formula & space group & functional & net magnetic moment μ [μB per atom] \\
\hline
tetragonal Na3SbS4 & P-421c & r²SCAN+rVV10 & 0.00 \\
HgTaBr7 & P1 & r²SCAN+D4 & 0.00 \\
Na5AuAs2 & P63/mmc & r2SCAN & 0.00 \\
Mg16NbAl12 & I-43m & r2SCAN & 0.00 \\
FeOCl-type ZrNBr & - & r²SCAN+D3 & 0.00 \\
BaCl2F8 & I422 & r2SCAN & 0.00 \\
Tl2NiMnBr6 & P4/mbm & r²SCAN+U+rVV10 & 0.00 \\
CaYSnN3 & P3m1 & r2SCAN & 0.00 \\